Within HSE06 on r2SCAN geometries, an O atom (bonded to 1 In and 2 Ga; 2.40 Å from the defect) at interstitial H (charge -1; as a hydroxyl; nearest metals Ga at 2.6 Å, In at 2.6 Å, In at 2.6 Å, Ga at 3.1 Å and In at 3.2 Å) in amorphous indium gallium oxide with an atomic In:Ga ratio of 1:1 (remark: such values missed their lab check; a learned potential made the glass; it may ionize in a larger cell; metals trap two of the electrons, and in HSE06 such forms are almost never as stable as charge +1; includes a lasting rearrangement of the glass) is found to have a C_Q(¹⁷O) of 5.43 MHz.